Simulation summary

Sr2MgCu in P4mm, fixed Sr2MgAg cell by PBEsol (remark: doubtful) -> mean Fermi velocity 4.578 10⁵ m/s
Sn2SiC in P3m1 by PBEsol (remark: doubtful) -> mean Fermi velocity 3.859 10⁵ m/s
ZrSn in P4/mmm by r2SCAN (remark: doubtful) -> mean Fermi velocity 4.955 10⁵ m/s
Pd3Ag in Pm-3m, -2.25% biaxial strain in the (001) plane, other dimensions held by PBEsol (remark: doubtful) -> mean Fermi velocity 3.274 10⁵ m/s
AgSn2 in Fm-3m, (111) in-plane biaxial strain of -1.6% by PBEsol (remark: doubtful) -> mean Fermi velocity 10.48 10⁵ m/s, energy relative to the unstrained cell -0.299 meV/atom
Hf2PdGa in Fm-3m by r2SCAN+SOC (remark: doubtful) -> mean Fermi velocity 2.243 10⁵ m/s
ZrCdIn2 in P4/mmm by TM (remark: doubtful) -> mean Fermi velocity 7.394 10⁵ m/s
SrCaZnGa in F-43m, fixed SrCaMgGa cell by HSEsol (remark: doubtful) -> mean Fermi velocity 7.347 10⁵ m/s
GaAg3 in Pm-3m by rVV10 (remark: doubtful) -> mean Fermi velocity 10.69 10⁵ m/s
ZnSi in R-3m by BEEF-vdW (remark: doubtful) -> mean Fermi velocity 10.74 10⁵ m/s
Cd2ScGe in P4/mmm, fixed Mg2ScGe cell by MS0 (remark: doubtful) -> mean Fermi velocity 7.760 10⁵ m/s
TeS in P63/mmc by r2SCAN (remark: doubtful) -> mean Fermi velocity 6.642 10⁵ m/s
L12 Ni3Mn in Pm-3m by WC (remark: doubtful) -> mean Fermi velocity 2.214 10⁵ m/s
Nb2CrRu in Fm-3m by HSE06 (remark: doubtful) -> mean Fermi velocity 5.851 10⁵ m/s
MgMoRh2 in P4/mmm by BLYP (remark: doubtful) -> mean Fermi velocity 4.537 10⁵ m/s
B2 MnPd in Pm-3m, (110) in-plane biaxial strain of +1% by r2SCAN+rVV10 (remark: not the ground state; doubtful) -> mean Fermi velocity 5.498 10⁵ m/s
CaLa2Cu in P4/mmm by PBEsol (remark: doubtful) -> mean Fermi velocity 2.301 10⁵ m/s
Ir2ZnGa in P4/mmm by LDA (remark: doubtful) -> mean Fermi velocity 10.23 10⁵ m/s
AuInAg2 in P4/mmm by PBEsol (remark: doubtful) -> mean Fermi velocity 9.908 10⁵ m/s
Cu2NiPt in P4/mmm, fixed Cu2NiCo cell by PBEsol -> mean Fermi velocity 2.762 10⁵ m/s, largest spin moment on one atom 0.000 μB
Zr2MoPd in Fm-3m by MS2 (remark: doubtful) -> mean Fermi velocity 4.335 10⁵ m/s
CaLu2Ru in P4/mmm by HSE06 (remark: doubtful) -> mean Fermi velocity 4.902 10⁵ m/s
trigonal barium disilicide in P-3m1, pressurized to 2 GPa by HSE03 (remark: doubtful) -> mean Fermi velocity 6.174 10⁵ m/s
W2RuCu in Cmmm by rSCAN (remark: doubtful) -> mean Fermi velocity 4.928 10⁵ m/s
MnAgZnIn in P4mm by r2SCAN -> mean Fermi velocity 6.057 10⁵ m/s, largest spin moment on one atom 3.784 μB
dititanium carbide in P-3m1 by HSEsol (remark: doubtful) -> mean Fermi velocity 4.089 10⁵ m/s
PtAg3 in Pm-3m, pressurized to 4 GPa by PBEsol -> mean Fermi velocity 8.099 10⁵ m/s
HgCu in P-6m2 by PBEsol (remark: doubtful) -> mean Fermi velocity 11.98 10⁵ m/s
BaCuGe2 in R-3m by MGGAC -> mean Fermi velocity 6.590 10⁵ m/s
zirconium monosulfide in P4/nmm by mBEEF (remark: doubtful) -> mean Fermi velocity 4.877 10⁵ m/s
Li3Te in Pm-3m by TM (remark: doubtful) -> mean Fermi velocity 7.802 10⁵ m/s
α-Ta2C in P-3m1, +3.6% shear strain between [11-20] and [1-100] by rSCAN (remark: doubtful) -> mean Fermi velocity 4.425 10⁵ m/s